Crystal & Space group & Functional & Remark & Magnetic moment [μ_B/atom] & observed \\
\hline
Cu5O4 & P2/m & r2SCAN+U & - & 0.00 & - \\
Ba2La2NbAs5 & C2 & r2SCAN & - & 0.00 & - \\
CoNi3 & P6_3/mmc & PBEsol & - & 0.91 & Co0.25Ni0.75 (alloy, fcc, Fm-3m): saturation moment per atom 0.876 μB (298 K) \\
RuAl2Si & P4/nmm & r2SCAN & - & 0.00 & - \\
CoInSn2 & Aea2 & r2SCAN & the magnetic order is undecided & 0.00 & - \\
ErYO2(SeO4) & P-1 & r2SCAN+rVV10 & 4f moments left out & 0.00 & - \\
Ni2CuSi2 & P2_1/m & r2SCAN & - & 0.00 & - \\
Bi2PdHfO6 & Pmna & r2SCAN+rVV10 & - & 0.00 & - \\
MgMn3Ni4 & P4/mmm & r2SCAN & - & 1.84 & - \\
Ba2Sc2Se5 & Pnna & r2SCAN & - & 0.00 & - \\
Gd2MgO4 & P-3m1 & r2SCAN & - & 0.00 & - \\
NiN2O2F4 & C2/m & r2SCAN+rVV10 & - & 0.00 & - \\
MnSnS2 & Pmn21 & r2SCAN+rVV10 & - & 0.00 & - \\
Zr2SiN4 & I4_1/amd & r2SCAN & - & 0.00 & - \\
LuFeCo & Imma & r2SCAN & - & 1.08 & - \\
B1 TiC & - & r2SCAN & - & 0.00 & - \\